First-principles data

We ran vdW-DF3-opt1 on Hf₂FeSi₂ in C2/m, monoclinic and found that its average DOS within approximately ±0.4 eV of the Fermi level is 0.567 states/eV per atom.

We ran DFT (PBEsol) on Tl₂LiAgIBrCl₂ in Pmm2, orthorhombic and found that its hole conductivity effective mass (directional harmonic mean) is 0.427 m_e and its highest zone-center phonon frequency of the computed cell is 261.1 1/cm.

We ran r2SCAN+rVV10 on a neutral Br vacancy (next to 1 Cd and 2 V) in a sheet of V2CdBr6 (27-atom cell) (remark: not the ground state) and found that its net spin magnetic moment per cell is 17 μB and its highest spin moment of any atom is 2.645 μB.

We ran DFT (r2SCAN) on PtNiGe in P4/nmm and found that its volume is 13.6 A^3/atom.

When the (112̄0) facet of Au₃Ag₂In in P6̄m2, hexagonal (slab thickness = 4.4 Å) is calculated with HSE12s (remark: doubtful: it includes the strain energy of another functional's geometry), the surface formation energy is 0.78 J/m^2.

When the (100) facet of Ta₂PtPd₄ in C2/m, monoclinic (slab thickness = 8.9 Å) is calculated with DFT (LDA), the average DOS within approximately ±0.2 eV of the Fermi level is 0.695 states/eV per atom.

We ran HISS+SOC on the (100) facet of BaCdBiF in P4/nmm, tetragonal (slab thickness = 9.3 Å) (remark: doubtful: it includes the strain energy of another functional's geometry) and found that its surface formation energy is 0.46 J/m^2.

We ran DFT (PBEsol) on the (112̄0) facet of BaOsCoO₆ in P312, trigonal (slab thickness = 10.2 Å) and found that its electron affinity (EA) is 5.34 eV.

We ran vdW-DF3-opt2 on a Cl substitutional on Se (site 3 of 3) in a sheet of ordered InSe₀.₇₅S₀.₂₅ (1/12 substitution) (remark: doubtful) and found that its work function Φ is 4.31 eV.

When an atomically thin sheet of CaOCl in C2/m, monoclinic (1-layer) is calculated with r2SCAN+D3(BJ), the electron affinity (EA) is 4.19 eV.

When the (101̄0) facet of Cu₂Si in P6̄2m, hexagonal (slab thickness = 4.0 Å) is calculated with DFT (LDA), the work function Φ is 4.95 eV.

We ran HSE06+D3 on a sheet of In2Sb4Te9 in Cm (1 layer) and found that its average distance from each atom to its closest neighbor is 2.964 Å, its thickness between the outermost atoms is 7.206 Å and its lattice constant a is 7.342 Å.

We ran hybrid DFT (HSE06) on the (110) facet of Fe₅Co₄Pd in P4/m, tetragonal (slab thickness = 9.0 Å) and found that its total magnetic moment per atom is 2.40 Bohr magnetons per atom.

When a neutral Nb vacancy (4-fold site) in MgTiNb₂O₈ in C2, monoclinic (24-site supercell, all Δμ = 0 relative to the elemental phases) is calculated with DFT (r2SCAN), the ΔE_f is 16.38 eV.

We ran DFT (PBEsol) on Ti₃Cu₄Si₂ in P6̄2m, hexagonal and found that its B_0 is 163 GPa.

When Zr₄As₃N in Pm3̄m, cubic is calculated with DFT (r2SCAN), the formation enthalpy is -1.06 eV per atom.

We ran DFT (r2SCAN) on Ba₄SiCl₄ in C2/m, monoclinic and found that its theoretical E_gap is 0.49 eV.

When MgScPd₅Pt in I2₁2₁2₁, orthorhombic is calculated with MACE-MPA-0 (machine-learned potential), the B_0 is 128 GPa.

When Sn₂BiSbSe₄S in Cm, monoclinic is calculated with hybrid DFT (HSE06) (remark: doubtful: it includes the strain energy of another functional's geometry), the mixing enthalpy with respect to Cm Sn₂BiSbSe₅ and Cm Sn₂BiSbS₅ is 14.23 meV per atom.

When RaSnF₆ in R3̄, rhombohedral is calculated with DFT (PBEsol), the lattice constant a is 7.559 Å, the lattice parameter c is 7.496 Å, the mass per unit volume is 6.160 g cm⁻³, the average distance from each atom to its closest neighbor is 2.092 Å and the shortest interatomic distance is 1.983 Å.

We ran DFT (PBEsol) on the (112̄0) facet of Zr₂S in P3̄m1, trigonal (slab thickness = 10.6 Å) and found that its surface formation energy is 1.82 J/m^2.

We ran SOGGA11 on a neutral Y vacancy (next to 2 Pt and 14 Zn) in Y₃Pt₂Zn₉ in C2/m, monoclinic (cell size N_atoms = 28) and found that its average DOS within approximately ±0.4 eV of the Fermi level is 0.464 states/eV per atom.

We ran HISS on a (100) thin film of HfGe₂BiO₈ (approximately 10 Å thick) and found that its work function Φ is 7.63 eV.

We ran MS-B86bl on a Ni substitutional on Fe in τ4-FeAl₃Si₂ in Pbcn, orthorhombic (1/4 substitution) and found that its average DOS within approximately ±0.4 eV of the Fermi level is 0.225 states/eV per atom.